Calculated properties

a vdW bilayer of Ga₂Te₃ with α-In₂Se₃-type layers stacked AcBbA BcCaB and their four-coordinate sides in contact (stacking sequence read from the bottom up, capital letters denote anions) was studied in optB86b-vdW (remark: not checked against measurements; rough, as the gap is nearly or fully closed; a layer's own planes slip at some shifts, so it may keep its form only by symmetry), where its potential step (top vacuum minus bottom vacuum) equals -17.7 mV, its rigid-layer shear (C) mode frequency equals 11.3 cm^-1, its ω_LBM (rigid layers) equals 18.9 cm^-1 and its V_top − V_bottom (mean electrostatic potential at each layer's atoms) equals -22.0 mV.